MACE-MPA-0+D3(BJ) (machine-learned potential) gives Li2AgCl3 [#71] (+2.4% biaxial strain in the (100) plane, other dimensions held) an energy relative to the unstrained cell of 5.863 meV/atom and a mean in-plane stress, positive in tension of 2.025 GPa.